Simulation summary

crystal & system & method & remark & Arrhenius activation energy at 250 °C, relative to the adsorbed state [eV] & log10 k$_{fwd}$ (k$_{fwd}$ in s⁻¹, adsorbed reactant) at 250 °C & log10 of the backward rate constant (s⁻¹) at 250 °C & log10 of the reaction probability at 250 °C \\
\hline
a-SiO$_{2}$ with a surface OH coverage of 4.1 per nm² & reaction [CH2O3S]H* + RuO4 → [CH2O3S]ORuO2(OH)* at a full inhibitor layer of methanesulfonic acid (bound by MeSO3H + OH* → CH3SO3* + H2O; 3.4 per nm²), less one molecule per cell,, 1.45 nm² slab cell, gas phase at 10 Pa & transition-state theory on optB88-vdW//r2SCAN+rVV10 & not checked against measurements; an unconfirmed saddle; one patch of a glass that a learned potential made; the slab has a lower form; with estimated vibrations & 1.43 & -2.2 & -1.6 & -12.2 \\